initially clean TiN(100) with 2.8 O atoms added per nm², recoil ejection of O from the surface, 0.71 nm² slab at 0 K, outermost O launched along the outward normal, 1 bond to substrate Ti by r²SCAN molecular dynamics (remark: not checked against measurements) → outward kinetic energy of escaped oxygen (estimated, 8.037 eV recoil) 0.12 eV, outward kinetic energy of escaped oxygen (estimated, 10.28 eV recoil) 2.71 eV
bare (111) face of copper, bis(hexafluoroacetylacetonato)copper adsorbed, 1.48 nm² slab cell, gas phase at 10 Pa by transition-state theory on optB88-vdW//r²SCAN+rVV10 (remark: not checked against measurements; a lower, reacted state exists; the adsorbed molecule has a nearly broken bond) → base-10 logarithm of the equilibrium fractional coverage of the intact adsorbate at 250 °C, without reactions 0.0
gas-phase reaction Zr(OMe)3(OEt) → Zr(OMe)2(OEt) + OMe by a collision-limit estimate on PBE0-D3(BJ) (remark: not checked against measurements) → log10(k∞,max/s⁻¹) at 200 °C -29.6, log10(k∞,max/s⁻¹) at 300 °C -20.9, log10(k∞,max/s⁻¹) at 400 °C -14.8
polar orthorhombic (Pca21) ZrO2 with uncompensated vacancies on 3.12% of the O sites, (111) film at 0% biaxial strain, Zr32O62 cell by r²SCAN+rVV10 → mean Bader charge on Zr atoms 2.61 e, mean Bader charge on O atoms -1.35 e
gas-phase reaction [GeMe2]2 → 2 GeMe2 by a collision-limit estimate on PBE0-D3(BJ) (remark: not checked against measurements; a structure keeps a stray imaginary mode) → log10(k∞,max/s⁻¹) at 200 °C 0.0, log10(k∞,max/s⁻¹) at 300 °C 3.2, log10(k∞,max/s⁻¹) at 400 °C 5.4
CuI adsorbed on Al-terminated θ-CuAl2(001) by rev-vdW-DF2 (remark: this method missed its lab check) → chemisorption or physisorption energy (negative if bound) -3.19 eV, formation energy E_f with respect to solid copper and gaseous HI and H2 -1.53 eV
the reaction Ir(hfac)* + H* → Ir* + Hhfac* on Ir(211), Hhfac: hexafluoroacetylacetone (enol), hfac: hexafluoroacetylacetonate by harmonic transition-state theory on r²SCAN+rVV10//rev-vdW-DF2 (remark: the same calculation in rev-vdW-DF2 missed its lab check on barriers; the saddle is only one stage's, and another may be higher; DFT didn't follow the whole path) → log10 of the forward rate constant in s⁻¹ at 200 °C, per site at unit coverages -8.9, log10 of the forward rate constant in s⁻¹ at 300 °C, per site at unit coverages -5.0, log10 of the forward rate constant in s⁻¹ at 400 °C, per site at unit coverages -2.3, common logarithm of the rate constant of the back reaction in s⁻¹ per site, at 300 °C and unit coverages 0.6
Si, interstitial Si next to substitutional Ge, charge +1, spin 1/2, about Cs symmetry, nucleus: Si with 5 Si at 2.35 to 2.47 Å, 2.41 Å from the atom with the most spin, mean of 2 alike by r²SCAN on HSE06 geometries (remark: this charge is never the stable one; the isotropic part lacks core polarization) → ²⁹Si a_iso -42.3 MHz, anisotropic ²⁹Si hyperfine constant b (A∥ = a + 2b) -2.83 MHz
substrate-free Hf0.5Zr0.5O2 film 8 cation layers thick, cut parallel to the (110) plane of the monoclinic P21/c crystal, 38 Å² in-plane cell with alternate Hf and Zr layers, 1 O removed and 1 NH substituted at each of the two surfaces by LDA on r²SCAN+rVV10 geometries (remark: not checked against measurements) → surface energy (mean of both faces, relative to the crystal and free NH3 and H2O at 0 K) 2.09 J m-2, E_form referenced to monoclinic P21/c bulk and free molecular NH3 and H2O at 0 K 622.2 meV per cation, parent bulk phase energy with the monoclinic (P21/c) bulk set to zero 0.3 meV per cation, E_sub per O replaced by NH (referenced to the clean slab, NH3 consumed, H2O formed, negative if favored) 1.068 eV
w-ZnO:Sr with Sr at 25% of cation sites, fully relaxed, one Zn36Sr12O48 SQS, uniform switching through the layered hexagonal (P6_3/mmc) structure by r2SCAN (remark: the same calculation in r2SCAN+rVV10 missed its lab check; real films switch at far lower fields) → intrinsic E_c from the steepest slope of the path (forward) 20.4 MV/cm, intrinsic coercive field for backward switching, from the steepest slope of the energy path 19.6 MV/cm
amorphous Si2N2O with 1.7 NH2, 3.4 OH and 3.4 NH per nm², reaction O-H* + Si3H8 → O-SiH2(SiH3)* + SiH4, 1.18 nm² cell, gas at 10 Pa by transition-state theory on r²SCAN+rVV10 (remark: this method missed its lab check on sticking probabilities; its edge-sharing tetrahedra may be unusually reactive; one patch of a glass that a learned potential made; the slab has a lower form; with estimated vibrations) → log10(A / s⁻¹) for the reaction from the adsorbed state at 250 °C 11.6, log10 of the first-order rate constant for reaction of the adsorbed species, in s⁻¹, at 250 °C -3.0
fluorine-on-oxygen substitutional defect in amorphous indium-gallium-zinc oxide (In:Ga:Zn molar ratio of 5:1:6), per-site values, averaged by HSE06 (relaxed in HSE06) (remark: a learned potential made the glass; not checked against measurements) → energy change on filling the oxygen vacancy from ½F2 (charge 0 before and +1 after, Fermi level at the conduction band edge, negative if favourable) -4.23 eV
reaction RuO(tmm)* → RuO* + tmm* on Ru(10-11), tmm: trimethylenemethane by harmonic transition-state theory on optB88-vdW//rev-vdW-DF2 (remark: the same calculation in rev-vdW-DF2 missed its lab check on barriers; DFT didn't follow the whole path) → log10(k_f/s⁻¹) at 200 °C 6.5, log10(k_f/s⁻¹) at 300 °C 7.7, log10(k_f/s⁻¹) at 400 °C 8.5, common logarithm of the rate constant of the back reaction in s⁻¹ per site, at 300 °C and unit coverages 8.4
the reaction MoCl* + H* → Mo* + HCl* on Si-terminated Mo5Si3(110) by harmonic transition-state theory on rev-vdW-DF2 (remark: this method missed its lab check on barriers; the saddle is mainly another motion than the bond's breaking) → log10 of the forward rate constant in s⁻¹ at 200 °C, per site at unit coverages -12.6, log10 of the forward rate constant in s⁻¹ at 300 °C, per site at unit coverages -7.9, log10 of the forward rate constant in s⁻¹ at 400 °C, per site at unit coverages -4.6, common logarithm of the rate constant of the back reaction in s⁻¹ per site, at 300 °C and unit coverages 12.8
dissociation of adsorbed AlH(CH3)F into AlH(CH3)* and F* on Al-terminated Al3Ta(110) by rev-vdW-DF2 → d(Al–F) at the transition state for the bond being cleaved 2.77 angstrom, ν‡ (magnitude of the imaginary frequency, fixed slab) 99 cm⁻¹, net charge on the adsorbate at the saddle point (Bader partitioning) -1.17 e, ΔE_ZPE‡ for the forward reaction -0.03 eV
monoclinic HfO2 (P2_1/c), Ir incorporated on the Hf sublattice, spin magnetic moments of 1 and 0 μB in charge states -4 and -5, respectively, metastable in charge state -4 by HSE06 (remark: it has rearranged away from the named sites; one charge is never the lowest (negative U); such barriers missed their lab check, and real ones can be far lower) → height of the crossing point above the initial-state minimum in the configuration coordinate diagram, electron capture at q = -4 0.00 eV, nonradiative electron capture barrier in the Marcus approximation, charge state -4 before capture 0.00 eV
one Y atom on free-standing pristine monolayer 1H-WS2 by rev-vdW-DF2 on r²SCAN+rVV10 geometries (remark: the same calculation in r2SCAN+rVV10 missed its lab check) → binding energy at the global-minimum site with respect to the free atom, positive if bound 1.93 eV, transition-state energy relative to the isolated atom, for passage through the sheet 3.55 eV
interstitial O in amorphous In-Ga oxide (In:Ga = 2:1), at a site where it rests at charge 0 as a peroxide ion, with O bonded to Ga at 2.14 Å, In at 2.24 Å, In at 2.44 Å, and O bonded to Ga at 2.05 Å, In at 2.23 Å, In at 2.40 Å, In at 2.63 Å by r2SCAN (remark: a learned potential made the glass; not checked against measurements, and a related check on crystals missed; a single hole may be bound too weakly; one site in one model) → (0/-1) CTL below the CBM 0.94 eV, (-1/-2) CTL below the CBM 1.09 eV, (0/-1) CTL above the VBM 0.56 eV, (-1/-2) CTL above the VBM 0.41 eV
amorphous indium zinc oxide with an atomic In:Zn ratio of 1:1, Zn atom (bonded to 4 O; 3.21 Å from the defect) at interstitial H (charge -1; as H on metal; nearest metals Zn at 1.6 Å, Zn at 1.8 Å, In at 2.6 Å, In at 2.8 Å and Zn at 3.2 Å) by HSE06 on r²SCAN geometries (remark: such values missed their lab check; a learned potential made the glass; usually not the lowest form at this charge; includes a lasting rearrangement of the glass) → nuclear quadrupole coupling constant C_Q of ⁶⁷Zn 31.2 MHz
gas-phase abstraction Ru(EtCp)2 + CH3 → Ru(cyclo[C(CH2CH2)CHCHCHCH])(EtCp) + CH4 by ωB97X-D3(BJ) → activation entropy at 298 K and 1 bar relative to the separated reactants on the doublet surface -132.6 J/(mol K), change in zero-point energy on going from the free reactants to the doublet transition state -3.4 kJ mol⁻¹
amorphous WO3 with 4.1 OH per nm² (a model of tungsten's native oxide), reaction O-H* + MoO2Cl2 → O-MoO2Cl* + HCl, 1.46 nm² cell, gas at 10 Pa by transition-state theory on rev-vdW-DF2//r²SCAN+rVV10 (remark: this method missed its lab check on sticking probabilities; a lower path may exist; one patch of a glass that a learned potential made; other bonds change too) → log10 of the net rate per site in s⁻¹ at 150 °C, ignoring competing reactions 0.5, log10 of the net rate per site in s⁻¹ at 250 °C, ignoring competing reactions 0.2, log10 of the net rate per site in s⁻¹ at 350 °C, ignoring competing reactions 0.1, log10 of the net rate per site in s⁻¹ at 450 °C, ignoring competing reactions 0.0
4H-polytype SiC(000-1) otherwise covered by H, reaction SiH2Cl2(g) → SiHCl2* + H* (dissociative adsorption) at two neighbouring top atoms (bare C and bare C), periodic surface cell, 0.98 nm² by transition-state theory on HSE06-D3(BJ)//r²SCAN+rVV10 (remark: r2SCAN+rVV10 missed its lab check on barriers; a spin crossing wasn't calculated) → log10 of the number of barrier crossings per second per free site from the gas at 1 Torr, 1100 °C 4.2, log10 of the number of barrier crossings per second per free site from the gas at 1 Torr, 1350 °C 4.1, log10 of the number of barrier crossings per second per free site from the gas at 1 Torr, 1600 °C 4.1
IrF2 + H⁺ + 2e⁻ channel in the electron ionization of gas-phase IrHF2 by r²SCAN-D4//ωB97X-D3(BJ) (remark: not checked against measurements) → 0 K thermochemical limit for the reaction 16.76 eV
outward diffusive transport of H at the mixed Al–Rh termination of RhAl(110), 1.3 H atoms per nm², from the lowest-energy site 2.15–4.3 Å below the surface to the lowest-energy site up to 2.15 Å below it, without tunneling by RPBE + harmonic transition-state theory on rescaled rev-vdW-DF2 geometries and vibrations (remark: not checked against measurements) → decadic logarithm of the 200 °C rate coefficient in s⁻¹ 10.7, decadic logarithm of the 300 °C rate coefficient in s⁻¹ 11.1, decadic logarithm of the 400 °C rate coefficient in s⁻¹ 11.4
amorphous indium zinc oxide with an atomic In:Zn ratio of 1:5, Zn atom (bonded to 4 O; 3.49 Å from the defect) at an O vacancy holding two H (charge 0; as two H on metals; the missing O was bonded to 3 In; nearest metals In at 2.0 Å, In at 2.3 Å, In at 2.8 Å, Zn at 3.5 Å and Zn at 3.6 Å) by r2SCAN (remark: such values missed their lab check; a learned potential made the glass) → nuclear quadrupole coupling constant C_Q of ⁶⁷Zn -16.9 MHz, electric field gradient asymmetry parameter 0.63
SiO2(101) (α-cristobalite, 4.9 single silanols/nm²), band of the rock of CH3 bonded to N (the 4th highest in wavenumber of 5 such; 4 modes per cell) at the reacting site after the step O-H* + SiMe2(NMe2)2 → O-SiMe(NMe2)2* + CH4, supercell cross-section 1.6 nm² by r²SCAN+rVV10 (remark: not checked against measurements; the product may have lower forms) → IR intensity per cell with the field normal to the surface 72 km/mol
elementary reaction Si2H6* → SiH3SiH2* + H* on Si-terminated MoSi2(112) (tetragonal phase) at a preadsorbed Si coverage of 16.9 nm⁻², cell cross-section 1.24 nm^2 by harmonic transition-state theory on optB88-vdW//rev-vdW-DF2 (remark: the same calculation in rev-vdW-DF2 missed its lab check on clean surfaces' barriers; the surface itself rearranges; the layer rearranges into a lower form than its reference; the layer has a lower arrangement that the search missed; counts from the reactant's rearranged layer) → log10(k_f/s⁻¹) at 200 °C 9.2, log10(k_f/s⁻¹) at 300 °C 9.7, log10(k_f/s⁻¹) at 400 °C 10.1, common logarithm of the rate constant of the back reaction in s⁻¹ per site, at 300 °C and unit coverages -0.8
amorphous In-Ga-Zn-O (In:Ga:Zn = 5:1:3), O atom (bonded to 4 In; 3.15 Å from the defect) at an O vacancy holding two H (charge 0; as two H on metals; the missing O was bonded to 3 In and 1 Zn; nearest metals In at 2.0 Å, In at 2.5 Å, Zn at 2.5 Å, In at 2.7 Å and In at 2.8 Å) by r2SCAN (remark: such values missed their lab check; a learned potential made the glass; includes a lasting rearrangement of the glass) → ¹⁷O C_Q 3.51 MHz, electric field gradient asymmetry parameter 0.61
amorphous SiO2/amorphous InGaZnO4 heterostructure, Si atom (bonded to 1 H at 1.53 Å and 3 O at 1.60 to 1.61 Å; bonded to the added H; 1.2 Å into the amorphous SiO2 from the interface) at an O vacancy with added H (charge +1; 0.4 Å into the amorphous SiO2 from the interface) in a stack by HSE06 ΔSCF (remark: atoms' shifts narrowly missed their lab check; one small model of the interface; the frozen core made Si's shifts 12% too large in test molecules) → Si 2p CLS vs. the same atom with the defect absent 0.41 eV
Re at the Σ13 (431)[-111] symmetric tilt grain boundary in bcc Mo, substituting for Mo 2.9 Å from the boundary plane, one solute atom per 1.01 nm² by r2SCAN (remark: this method missed its lab check) → solute segregation energy, referenced to a substitutional site in bulk Mo (negative values favour segregation) -0.08 eV
polar orthorhombic (Pca21) Hf0.5Zr0.5O2 with Sr on 3.12% of the cation sites and compensating vacancies on 1.56% of the O sites, (111) film, 0% biaxial strain, one Zr16Hf15SrO63 SQS by LDA (remark: not checked against measurements) → calculated energy gap (counting any defect levels) 3.56 eV
an antiparallel bilayer of PtSe2 sliding from AbC AcB to AbC BaC stacking, under a vertical pressure of 1 GPa, sites lettered from the bottom, anions in capitals by LDA (remark: the same calculation in r2SCAN+rVV10 missed its lab check) → FK-model width of a shear domain boundary 2.18 nm